With r2SCAN+rVV10//rev-vdW-DF2, we obtain for atomic H adsorbed on Ru(0001) precovered with 1.3 dmpd per nm² (1.59 nm² cell, dmpd: 2,4-dimethylpentadienyl) (remark: the same calculation in rev-vdW-DF2 missed its lab check on clean surfaces; the clean surface's cell may differ in width) a shift in adsorption energy vs. the clean surface (positive if weaker) of 0.06 eV.
With optB88-vdW//rev-vdW-DF2, we obtain for O-precovered Mo(110) (11.4 O per nm²) with adsorbed Mo(C6H6)2 (simulation cell of 1.75 nm² in the surface plane) (remark: the same calculation in rev-vdW-DF2 missed its lab check on clean surfaces; includes a transfer of charge that depends on the cell, and is probably overstated; the layer has a lower arrangement that the search missed; it binds differently on the clean surface) a shift in adsorption energy vs. the clean surface (positive if weaker) of -0.20 eV.